First-principles data

We ran r2SCAN+rVV10 on F6TlW in R-3, #148 and found that its formation energy is -2.7 eV per atom.